Simulation summary

* α-Al2O3, magnesium–vacancy complex (MgAl–VO), charge 0, spin 1/2, about C1 symmetry, nucleus: Al with 5 O at 1.84 to 1.96 Å, with the most spin: DD-PBE0 on HSE06 geometries (remark: the isotropic part lacks core polarization) ²⁷Al isotropic hyperfine coupling constant 195 MHz, ²⁷Al anisotropic hyperfine constant b (A∥ = a + 2b) 16.3 MHz